Computed values

## α-titanium, Sb on a lattice site (Sb_Ti), 1 out of 36
HSE06 results
DOS near EF (about ±0.4 eV): 0.710 states/eV per atom

## ZnHf2C, slab cut parallel to the (10-10) plane, ~8 Å thick, indexed on the ordered crystal's axes
LDA+SOC results
DOS near EF (about ±0.2 eV): 0.694 states/eV per atom

## FeCo2Ge in Pm-3m
HSE06 results
DOS near EF (about ±0.4 eV): 0.122 states/eV per atom
max. atomic spin moment ms: 3.253 μB

## ZnHg2Mg2S5 in Cm
vdW-DF3-opt1 results
calculated largest Eg near the Fermi energy: 0.995 eV
calculated E_LUMO − E_HOMO: 0.995 eV

## Pt4PdTe in Cm
PET-OMat-S (machine-learned potential) results
arithmetic mean of the Voigt and Reuss shear moduli: 28.26 GPa
VRH Young's modulus: 80.33 GPa
maximum zone-centre vibrational frequency of the computational cell: 174.9 cm-1
VRH Poisson's ratio: 0.421
longitudinal sound velocity vl (polycrystalline): 3.531 km s⁻¹
vt (polycrystal): 1.303 km s⁻¹

## inverse perovskite InTi3N, Rh dopant on an In site (Rh_In), 1 out of 8
MACE-MPA-0 (machine-learned potential) results
energy of substitution: -0.72 eV

## Pt3CoZr2Si4 in P-4m2, neutral Si vacancy defect (Vac_Si) (site 2 of 3), simulation box of 40 atoms
PBEsol results
DOS near EF (about ±0.4 eV): 0.429 states/eV per atom
max. atomic spin moment ms: 0.000 μB

## MnP-type palladium monogermanide in Pnma
LDA results
calculated E_gap: 0.00 eV

## Ba2SiO2S2 in P2_1/m
MS-PBEl results
me*: 0.82 m0

## Fe6Co4PdNi in P2/m
BEEF-vdW results
DOS near EF (about ±0.4 eV): 0.930 states/eV per atom
electron spin polarization in an energy window around EF: -69.74 %
max. atomic spin moment ms: 2.767 μB

## ordered YTe0.5Se0.5 in P6_3/mmc, I dopant on a Se site (I_Se), 1 out of 8
OFR2 results
remark: doubtful: it includes the strain energy of another functional's geometry
energy of substitution: 2.63 eV

## NbZr5Hf2N8 in P2/m, neutral Nb on the Zr site (Nb_Zr) (site 2 of 2), 32-atom cell, μi = μi(pure element)
PET-OMat-S (machine-learned potential) results
defect formation enthalpy ΔHf: 1.68 eV